First-principles data

ωB97M-V//ωB97X-D3(BJ) run on gaseous Mn(OH)(Me-amd)⁻, quintet, anion of: (N,N'-dimethylacetamidinato)(hydroxo)manganese (remark: spin-contaminated) finished: electronic energy of the septet relative to the quintet = 0.31 eV